First-principles data

CrGa in P21, on the lattice of CrSn by TM => net magnetic moment μ 0.00 μ_B/atom
Bi2Sn3P6 in R3m, on the lattice of Bi2Sn3As6 by vdW-DF-cx => electronic DOS in a window of about ±0.4 eV centered on the Fermi energy 0.249 states/eV per atom
CdHf4Mg3Pd6 in Pm by r²SCAN => average volume per atom 18.7 Å3/atom
Hf2CoSi2 in C2/m by BEEF-vdW => electronic DOS in a window of about ±0.2 eV centered on the Fermi energy 0.641 states/eV per atom
BiFeO6SrZr in R3 by B1WC (remark: not the ground state) => computed band gap 2.89 eV
Co3Mn2Sn in P-3m1 by r²SCAN => computed band gap 0.00 eV
Al2CrGe in I4/mmm, sheared by +3.6% between the [100] and [001] axes by r²SCAN => computed band gap 0.00 eV
F6GaY in Fm-3m by GGA-PBEsol (remark: doubtful) => hole conductivity effective mass (directional harmonic mean) 3.766 m₀
P2Sc2Se3Te3 in Pm, at p = 4 GPa by r²SCAN => a 6.791 Å, cell parameter along the b axis 3.817 Å, c 9.457 Å, density ρ 5.465 g/cm3, mean nearest-neighbor separation 2.636 Å, average distance from the P site to its 6 nearest neighbors 2.743 Å
Ge5O12Si in Cm by HSE03 => computed band gap 5.22 eV
MnPd6Ta in P4/mmm by PET-OMat-S (machine-learned potential) => frequency of the lowest Γ-point optical mode (negative values denote imaginary frequencies) 90.33 1/cm
CdBH5 in C2/c, -1.5% biaxial strain in the (001) plane by SOGGA => average volume per atom 9.3 Å3/atom